Computed values

formula; space group; system; theory; remark; result
Cu2GaAlTe4; I-42m, #121; for T = 600 K; r2SCAN+rVV10; -; "50% quantile of the κL-weighted phonon frequency distribution 34 cm-1; 90% quantile of the κL-weighted phonon frequency distribution 77 cm-1"
KPrSiS4; P21; at 300 K; r2SCAN+rVV10; -; "intragrain lattice thermal conductivity along a for a grain size of 100 nm 0.80 W m⁻¹ K⁻¹; lattice thermal conductivity κL of an individual 100 nm crystallite along the b axis 0.98 W m⁻¹ K⁻¹; grain-interior phonon thermal conductivity parallel to c at 100 nm grain size 0.53 W m⁻¹ K⁻¹"
AgMg2WO6; P1; -; r2SCAN meta-GGA; without LO-TO splitting; highest phonon wavenumber at q = 0 (without LO–TO splitting) 795 cm-1
hexagonal barium titanium selenide; -; electron carriers; HSE06+SOC; -; "maximum S²σ/τ at 300 K 17 ×10¹⁰ W/(m K² s); maximum S²σ/τ at 600 K 25 ×10¹⁰ W/(m K² s); maximum S²σ/τ at 900 K 24 ×10¹⁰ W/(m K² s)"
Ba2ZrTiN4; P4mm; -; r2SCAN meta-GGA; signs depend on the cell's orientation; "linear EO (Pockels) coefficient r51 2.65 pm/V; linear EO (Pockels) coefficient r13 2.27 pm/V; linear EO (Pockels) coefficient r33 1.80 pm/V"
SrCaZnAs2; Cmc21; -; r2SCAN meta-GGA; -; "slope of the VB edge energy vs. temperature at T = 300 K in a fixed cell 0.05 meV/K; VBM ZPR (fixed lattice) 23 meV; phonon-induced shift of the valence band top at T = 300 K in a fixed cell 33 meV"
ZnCr2O4; Fd-3m; at 600 K; r2SCAN+U; -; "cubic anharmonic force as a percentage of the harmonic force at classical thermal displacements 21; four-phonon percentage of the total scattering rate of heat-carrying phonons 10; percentage contribution of tunneling to thermal conductivity 3"
RbCeTe2; R-3m, #166; -; r2SCAN+rVV10; -; "minimum cerium–tellurium bond distance d_min 3.21 Å; minimum rubidium–tellurium bond distance d_min 3.65 Å"